{"formula": "CuSr3Zn3", "sg": "C2/m, monoclinic", "xc": "r²SCAN", "calculated density [g/cm^3]": 4.52, "energy relative to the most stable decomposition products [meV/atom]": 22, "atomization energy per atom [eV atom⁻¹]": 2.12, "electronic density of states at the Fermi level N(EF) [per eV per atom]": 0.70}
{"formula": "LiTi2O4", "sg": "P-1", "xc": "r2SCAN+U", "calculated density [g/cm^3]": 3.69, "energy relative to the most stable decomposition products [meV/atom]": 70}
{"formula": "BeCd4Se5", "sg": "I-4, tetragonal", "xc": "LDA", "calculated density [g/cm^3]": 5.79, "energy relative to the most stable decomposition products [meV/atom]": 13}
{"formula": "AgCu8", "sg": "I4/mmm, tetragonal", "xc": "r²SCAN", "calculated density [g/cm^3]": 9.39, "energy relative to the most stable decomposition products [meV/atom]": 52, "atomization energy per atom [eV atom⁻¹]": 3.73}
{"formula": "Ag3SiTe4", "sg": "I-42m, tetragonal", "xc": "r2SCAN+rVV10", "calculated density [g/cm^3]": 5.97, "energy relative to the most stable decomposition products [meV/atom]": 30, "atomization energy per atom [eV atom⁻¹]": 3.09, "electronic density of states at the Fermi level N(EF) [per eV per atom]": 0.74}
{"formula": "Hg5Ni2Sc4", "sg": "I4/mmm, tetragonal", "xc": "r²SCAN", "calculated density [g/cm^3]": 9.95, "energy relative to the most stable decomposition products [meV/atom]": 122, "atomization energy per atom [eV atom⁻¹]": 2.84, "electronic density of states at the Fermi level N(EF) [per eV per atom]": 0.50}
{"formula": "AlHf4Re3", "sg": "Pmmm, orthorhombic", "xc": "r²SCAN", "calculated density [g/cm^3]": 15.27, "energy relative to the most stable decomposition products [meV/atom]": 17, "atomization energy per atom [eV atom⁻¹]": 6.87, "electronic density of states at the Fermi level N(EF) [per eV per atom]": 0.67}
{"formula": "CrO5P", "sg": "P4/n, tetragonal", "xc": "r2SCAN+U+rVV10", "calculated density [g/cm^3]": 3.55, "energy relative to the most stable decomposition products [meV/atom]": 37}
{"formula": "Bi3O36OsTa12", "sg": "Cm, monoclinic", "xc": "r²SCAN", "calculated density [g/cm^3]": 8.92, "energy relative to the most stable decomposition products [meV/atom]": 95, "atomization energy per atom [eV atom⁻¹]": 6.76}
{"formula": "CuPt5S8", "sg": "F-43m, cubic", "xc": "GGA-PBEsol", "calculated density [g/cm^3]": 8.81, "electronic density of states at the Fermi level N(EF) [per eV per atom]": 0.39}
{"formula": "ZrSi2O6", "sg": "C2/c", "xc": "r2SCAN+rVV10", "calculated density [g/cm^3]": 3.53, "energy relative to the most stable decomposition products [meV/atom]": 72, "atomization energy per atom [eV atom⁻¹]": 6.87}
{"formula": "AsCdPSi", "sg": "Cc, monoclinic", "xc": "r2SCAN+rVV10", "calculated density [g/cm^3]": 4.59, "energy relative to the most stable decomposition products [meV/atom]": 3, "atomization energy per atom [eV atom⁻¹]": 3.42}